DFT results

ZrN (zirconium mononitride) in No. 225, In diffusion by exchange with a vacancy, on N's site, paired with a vacancy of N, rich limits set by the pure elements or spontaneous vacancies, ignoring other compounds by r2SCAN (remark: this method missed its lab check; diffusion in real samples may be far faster) -> E<sub>a</sub> for diffusion, equilibrium c<sub>v</sub>, Zr-rich 2.96 eV, E<sub>a</sub> for diffusion, equilibrium c<sub>v</sub>, N-rich 5.18 eV
Mo<sub>2</sub>C (dimolybdenum carbide) in No. 60, Rh diffusion by exchange with a vacancy, on Mo's site, paired with a vacancy of Mo, axes a < c < b, rich limits set by the pure elements or spontaneous vacancies, ignoring other compounds by PBEsol on r²SCAN geometries (remark: the same calculation in r2SCAN missed its lab check; diffusion in real samples may be far faster) -> E<sub>a</sub> for diffusion, equilibrium c<sub>v</sub>, Mo-rich 5.39 eV, E<sub>a</sub> for diffusion, equilibrium c<sub>v</sub>, C-rich 5.09 eV